crystal & symmetry & method & magnetization M [Bohr magnetons per atom] \\
\hline
Sr2ScCrAsO3 & P4/nmm, #129 & r²SCAN & 0.00 \\
Zr2TiO6 (zirconium titanium oxide) & P-31m, #162 & r²SCAN & 0.00 \\
Ba-Ca-Sn compound BaCaSn & Pnma, #62 & r²SCAN & 0.00 \\
Li4MoO5 (lithium molybdenum oxide) & P-1, #2 & r²SCAN & 0.00 \\